Simulation summary

- hydroxylated monoclinic HfO2 (001) facet with 7.6 μ-OH groups per nm², surface Hf atom (bonded to 6 O, and to F of the adsorbate; 1.1 Å below the adsorbate-free surface's top heavy atom) beside intact adsorbed MoF6, coverage 0.95 per nm²: PBEsol ΔSCF on r2SCAN+rVV10 geometries (remark: its lab check passed, but had no case like this; its calibration, in a metal, may not carry over; at best metastable, as a reacted form is lower; less sure for a transition metal in a compound) E_B(Hf 4f7/2) (adsorbate-free surface E_vac = 0, calibrated to one experimental line) 21.42 eV
- clean (110) surface of InAs, Hf atom (in Cl3Hf; bonded to 3 Cl, and to As of the surface) of the adsorbed product of the step HfCl4 → HfCl3* + Cl*, coverage 0.64 per nm²: r2SCAN ΔSCF on r2SCAN+rVV10 geometries (remark: its lab check passed, but had no case like this; its calibration, in a metal, may not carry over; the product may have lower forms; less sure, as electrons probably drifted into a level that the hole pulls down; less sure for a transition metal in a compound) E_B(Hf 4f7/2) (adsorbate-free surface E_vac = 0, calibrated to one experimental line) 21.90 eV
- pristine (0001) facet of hexagonal-phase La2O3, Hf atom (bonded to 4 Cl, and to O of the surface) of intact adsorbed HfCl4, coverage 0.83 per nm²: HSE06 ΔSCF on r2SCAN+rVV10 geometries (remark: its lab check passed, but had no case like this; its calibration, in a metal, may not carry over; a little less sure, as it converged slowly; less sure for a transition metal in a compound) E_B(Hf 4f7/2) (adsorbate-free surface E_vac = 0, calibrated to one experimental line) 21.67 eV
- bare Cu2O(111), Hf atom (in C13H17HfO; bonded to O and 10 C, and to O of the surface) of reacted Hf(MeCp)2Me(OMe) (split into C13H17HfO (on O) and CH3 (on Cu)), coverage 0.81 per nm²: HSE06 ΔSCF on r2SCAN+rVV10 geometries (remark: its lab check passed, but had no case like this; another termination may be more stable; the surface is metastable, as it has a lower form; includes a rearrangement of the slab; its calibration, in a metal, may not carry over; other products may be lower; less sure, as electrons probably drifted into a level that the hole pulls down; less sure for a transition metal in a compound) E_B(Hf 4f7/2) (adsorbate-free surface E_vac = 0, calibrated to one experimental line) 21.46 eV
- GaN(10-10), with one NH2 on each top Ga and one H on each top N, Hf atom (in C6H18HfN3; bonded to 3 N, and to 2 N of the surface) of the adsorbed product of the step N-H* + Hf(NMe2)4 → N-Hf(NMe2)3* + HNMe2, coverage 1.01 per nm²: r2SCAN ΔSCF on r2SCAN+rVV10 geometries (remark: its lab check passed, but had no case like this; its calibration, in a metal, may not carry over; the product may have lower forms; less sure for a transition metal in a compound) E_B(Hf 4f7/2) (adsorbate-free surface E_vac = 0, calibrated to one experimental line) 19.04 eV